Compound; Case; Method; Remark; EA (bulk band edge, positive polar face) [eV]; Electron affinity of the P− face measured from the bulk EC [eV]
polar o-phase (Pca21) HfO2 (101) film with 8 layers of metal ions and vacuum on both sides; polar axis c, with 3 × (O added as a peroxide) on each face per 36 Å² cell; one-shot HSE06 on r2SCAN+rVV10 orbitals and geometries; "not checked against measurements; it may have no barrier to the lower form; only metastable; the k-mesh can miss a band edge"; 1.15; 4.02